β-Ga2O3 (C2/m) with Nb on 1.67% of the Ga sites (6.3×10²⁰ cm⁻³), periodic array of neutral dopants, site beside 6 O, at the undoped r2SCAN lattice, site symmetry m, no spin-orbit coupling
functional: LAK on r²SCAN geometries
remark: not checked against measurements
calculated host E_g without dopants: 3.245 eV

alpha-Al2O3 [R-3c], C on O's site, net spin 1 μB at charge -1 and 0 μB at charge -2, in a metastable form at charge -1
functional: DD-r²SCAN
remark: such values missed their lab check
luminescence band width at 0 K for capture of an electron by the defect with charge -1: 0.77 eV
luminescence band width at 0 K for capture of a hole by the defect with charge -2: 0.76 eV

HfF₄ (100) surface, ligand transfer F* + SiBr4 → Br* + SiFBr3, which hands Br to a top Hf atom (originally bonded to 6 F), surface unit cell of 1.52 nm²
functional: transition-state theory on rev-vdW-DF2//r²SCAN+rVV10
remark: r2SCAN+rVV10 missed its lab check on barriers
lg(r/s⁻¹) per free surface site at 150 °C, starting from the gas at a pressure of 1 Torr: -7.1
lg(r/s⁻¹) per free surface site at 250 °C, starting from the gas at a pressure of 1 Torr: -5.8
lg(r/s⁻¹) per free surface site at 350 °C, starting from the gas at a pressure of 1 Torr: -4.9
log10(k/s⁻¹) from the adsorbed state at 150 °C: 1.6
log10(k/s⁻¹) from the adsorbed state at 250 °C: 3.6
log10(k/s⁻¹) from the adsorbed state at 350 °C: 4.9

(111) face of bare iridium, ordered monolayer of the thiol C11H25NS (R-SH → RS* + ½ H2, R = 11-aminoundecyl)
functional: BEEF-vdW on rev-vdW-DF2 geometries
remark: this kind of calculation missed its lab check
energetically most favorable coverage on a per-molecule basis (out of 3.93, 4.49 and 5.24): 5.24 molecules/nm²

wurtzite AlN, substitutional hafnium on the aluminum site next to substitutional silicon on the aluminum site, charge -1, spin 1/2, about Cs symmetry, nucleus: N with 1 Si at 1.87 Å and 3 Al at 1.90 to 1.92 Å, 3.95 Å from the atom with the most spin, mean of 2 alike
functional: HSE06
¹⁴N isotropic hyperfine coupling constant: 12.1 MHz
¹⁴N dipolar HFCC A_dip (A∥ = A_iso + 2A_dip): 1.10 MHz
C_Q(¹⁴N): 1.02 MHz
electric field gradient asymmetry parameter: 0.30
atomic spin population (Voronoi partitioning): 0.024 electrons
local s-channel spin population (PAW-sphere projection): 0.004 electrons

(100)-oriented Si slab with a 2×1 reconstruction and every dimer atom singly terminated by Cl, one impact of a neutral 75 eV Ar atom, incident normally, aim point 0.1 Å from the uppermost atom, Cl, path passing Cl 1.9 Å above the top at 0.10 Å and Si at the top at 0.67 Å, slab at 0 K, depth is distance below the host's highest atom, negative above it
functional: r²SCAN molecular dynamics
remark: one trajectory, not a mean
potential energy change at 404.2 fs: 35.35 eV
potential energy change at 488.2 fs: 31.09 eV

amorphous In-Ga-Zn oxide (In:Ga:Zn = 2:3:1), Ga atom (bonded to 5 O; 2.99 Å from the defect) at interstitial H (charge +1; as a hydroxyl; nearest metals Ga at 2.4 Å, Ga at 2.5 Å, In at 2.7 Å, Ga at 2.9 Å and Ga at 3.0 Å)
functional: HSE06 on r²SCAN geometries
remark: such values missed their lab check; a learned potential made the glass
⁷¹Ga quadrupole coupling constant (C_Q): 19.6 MHz

bulk BaF2 [Fm-3m], etch reaction BaF2(s) + C2H6(g) → BaF(C2H5)(g) + HF(g)
functional: ωB97M-V//r²SCAN+rVV10
remark: only r2SCAN+rVV10 has a lab check's verdict
overall reaction energy per removed atom: 7.07 eV

intermetallic Nb₃Al [Pm-3n], free-standing [110] nanowire (d = 0.46 nm), 7 atoms/cell, cell formula Al₂Nb₅
functional: r2SCAN
remark: magnetic here, unlike the bulk, perhaps spuriously
max. site magnetic moment: 1.81 μ_B
minimum local magnetic moment (negative if antiparallel to the largest): -0.23 μ_B
summed site magnetic moments Σm_i per 7-atom cell: 2.11 μ_B

Zn4SeS3 [P-43m], Sc on Zn's site, an ordered alloy
functional: r²SCAN with HSE06 band edges + a polaron self-interaction correction
remark: this method missed its lab check on levels
zero-phonon line (ZPL) for hole capture at q = 0: 2.53 eV
reorganization energy for hole capture by the q = 0 defect: 0.35 eV
mean phonon energy of the q → q + 1 hole-capture transition with q = 0: 33 meV
lower bound on the Huang–Rhys factor S for hole capture in charge state 0: 10.5
crossing-point barrier for nonradiative multiphonon hole capture by the center in charge state 0: 3.39 eV
luminescence band width at 300 K for capture of a hole by the defect with charge 0: 0.34 eV

α-cristobalite SiO2(101) with 4.9 single silanols per nm², band of the skeletal bend at N bonded to two C and Hf (mixed with the skeletal bend at Hf bonded to three N and two O; bend of OH bonded to Hf and Si; the 3rd highest in wavenumber of 3 such; one mode per cell) at the reacting site after the step O-H* + Hf(NEt2)4 → O-Hf(NEt2)3* + HNEt2, 1.6 nm² cell
functional: rev-vdW-DF2
remark: such values missed their lab check in r2SCAN+rVV10; the product may have lower forms
harmonic frequency: 394 cm-1

monoclinic ZrO₂, substitutional calcium on the zirconium site next to substitutional chlorine on the oxygen site, lowest-energy configuration for each charge state
functional: HSE06
remark: not checked against measurements
minimum principal component of the elastic dipole tensor, charge state -1, Fermi level at the valence band maximum (positive for expansion): 3.9 eV
middle of the three eigenvalues of the elastic dipole P, charge state q = -1, Fermi level pinned at the VBM, P > 0 for expansion: 16.0 eV
highest principal component of the elastic dipole tensor, P_max (charge state -1, Fermi level at the valence band maximum, positive for expansion of the host): 32.1 eV

Mo-on-W substitutional defect in unsupported monolayer 2H-WS₂ subjected to 2% equibiaxial compression
functional: rev-vdW-DF2
remark: a lower bound, as the guest's own compounds aren't counted; not checked against measurements
energy of formation when neutral, tungsten-rich, taking molybdenum from its bcc crystal: -0.21 eV
energy of formation when neutral, sulfur-rich, taking molybdenum from its bcc crystal: -2.66 eV

rutile SnO₂, substitutional nitrogen on the oxygen site next to substitutional zinc on the tin site, charge +2, spin 1/2, about C1 symmetry, nucleus: Sn with 6 O at 2.03 to 2.30 Å, 3.34 Å from the atom with the most spin
functional: DD-PBE0 on HSE06 geometries
atomic spin population (Voronoi partitioning): 0.002 electrons

amorphous Ga2O3, Ga atom (bonded to 4 O; 3.58 Å from the defect) at an O vacancy (charge +2; the missing O was bonded to 2 Ga; nearest metals Ga at 2.5 Å, Ga at 2.9 Å, Ga at 3.2 Å, Ga at 3.4 Å and Ga at 3.6 Å)
functional: LAK on r²SCAN geometries
remark: such values missed their lab check; a learned potential made the glass; includes a lasting rearrangement of the glass
⁷¹Ga quadrupole coupling constant (C_Q): -16.8 MHz

zincblende GaAs, substitutional silicon on the arsenic site next to substitutional silicon on the arsenic site, charge -1, spin 1/2, about C2v symmetry, nucleus: As with 4 Ga at 2.45 to 2.49 Å, 4.01 Å from the atom with the most spin, mean of 2 alike
functional: HSE06
remark: probably depends on the cell's size; the isotropic part lacks core polarization; in a test radical the isotropic part was over 25% off the all-electron value
⁷⁵As isotropic hyperfine coupling constant a_iso: 19.8 MHz
⁷⁵As anisotropic hyperfine constant b (A∥ = a + 2b): 19.7 MHz

intermetallic NiAl [Pm-3m], under uniaxial tension along [221], all other stress components relaxed
functional: PBEsol
remark: not checked against measurements; in r2SCAN an instability sets in before the peak
engineering tensile strain at peak stress: 20 %

the reaction CH3CH2OH* → CH3CHOH* + H* on Ru(0001) precovered with 0.6 cymene per nm², 1.59 nm² cell, cymene: p-cymene
functional: harmonic transition-state theory on RPBE//rev-vdW-DF2
remark: any barrier to entering the layer is left out
base-10 logarithm of the reaction probability per incident gas molecule at 300 °C, if not blocked by the layer: -11.5

sublimation 1/2 Ga2(C2H6NO)2(Et)4(s) → GaC6H16NO(g) (C2H6NO has SMILES NCC[O-]), molecular crystal, space group P21/c, Z = 2 in the primitive cell, hypothetical structure based on the Al analogue
functional: rev-vdW-DF2
remark: this method missed its lab check on differences between like compounds; the molecule's bonding changes as it leaves the crystal; this functional's sublimation energies depend on the pseudopotentials
sublimation energy excluding zero-point and thermal contributions: 112.5 kJ mol⁻¹
heat of sublimation at 298 K: 108.3 kJ mol⁻¹

H-passivated GaN(000-1), except at the reaction site, reaction C2H5* + H* → C2H6(g) (recombinative desorption) at two neighbouring top atoms (N-C2H5 and N-H), H on 3 of every 4 surface atoms, 1.05 nm² slab cell
functional: transition-state theory on HSE06-D3(BJ)//r²SCAN+rVV10
remark: r2SCAN+rVV10 missed its lab check on barriers; a spin crossing wasn't calculated; its electronic state is in doubt
log10 k (k in s⁻¹) at 700 °C: -4.7
log10 k (k in s⁻¹) at 900 °C: -1.2
log10 k (k in s⁻¹) at 1100 °C: 1.3

amorphous HfO2 with 6.7 OH per nm², F atom (bonded to S; F-S 1.57 Å; one of 2 alike) of intact adsorbed SF4, coverage 0.84 per nm²
functional: PBEsol ΔSCF on r²SCAN+rVV10 geometries
remark: its lab check passed, but had no case like this; one small patch, and a learned potential made the glass; less sure, as electrons probably drifted into a level that the hole pulls down
F 1s binding energy (referenced to the vacuum level of the adsorbate-free surface, calibrated to one measured line): 692.75 eV

a 2-atom Nb cluster on monolayer 1T-HfS2, lowest form found, unreacted with the surface
functional: HSE06+D3(BJ)//r²SCAN+rVV10
remark: the same calculation in r2SCAN+rVV10 missed its lab check
average adatom–adatom binding energy per atom of the cluster, isolated-adatom reference (positive = attractive): -0.04 eV
E_(N−1) + E_1 − E_N (adsorbed clusters and isolated adatom): -0.09 eV
E_b = (E_slab + n E_atom − E_cluster/slab)/n: 4.63 eV

oxygen vacancy with incorporated hydrogen near the interface between amorphous La₂O₃ and the amorphous SiO₂ beneath it, 6.0 Å from interface 1 on the amorphous SiO₂ side
functional: HSE06
remark: one site in one model; this method missed its lab check
isotropic HFCC (29Si) of the atom with the largest spin population, charge state 0: -1089.2 MHz

SiO₂ film on (1-100)-oriented 4H-SiC, interstitial C (charge +2; 5.2 Å into the amorphous SiO2 from the interface; nearest its centre are C at 0.0 Å, O at 1.1 Å and Si at 2.0 Å) in a stack
functional: PBEsol on HSE06 geometries
remark: atoms' shifts narrowly missed their lab check; one small model of the interface; atoms move off their sites
O 1s ΔBE due to the defect (initial state, single atom, r = 1.1 Å from the defect centre): 5.52 eV
Si 2p ΔBE due to the defect (initial state, single atom, r = 2.0 Å from the defect centre): 1.84 eV
O 1s ΔBE due to the defect (initial state, single atom, r = 2.7 Å from the defect centre): 1.98 eV
initial-state O 1s core-level shift (CLS) in binding energy due to the defect for a single atom at 2.8 Å from its centre (lower in value of 2 inequivalent sites there): 1.65 eV
defect-induced ΔE_B(O 1s) (initial state, one atom 2.8 Å from the defect center, higher of 2 distinct values there): 1.79 eV
O 1s ΔBE due to the defect (initial state, single atom, r = 3.1 Å from the defect centre): 1.45 eV